First-principles data

We ran HSE06+BSE on hexagonal La2O3 in P-3m1 (+3% shear strain between [1-100] and [0001]) (remark: doubtful) and found that its binding energy of the lowest zero-momentum exciton is 0.480 eV and its refractive index at 589 nm including excitonic effects is 2.204. In experiments on unstrained La2O3 (P-3m1), the refractive index is 1.89 (at 2000 nm).
When In₃KRb₂Sb₂ in R-3m is calculated with r2SCAN, the volume is 35.3 Å³ per atom.